Simulation summary

2H-MoS₂ (P6₃/mmc), H_S defect, Δμi = 0 for all elements, relative to the elemental phases / r²SCAN+rVV10 with HSE06 band edges (remark: not checked against measurements) / formation energy ΔEf with the Fermi level at the center of the bandgap 2.72 eV / stable charge state q at midgap EF 0.00 e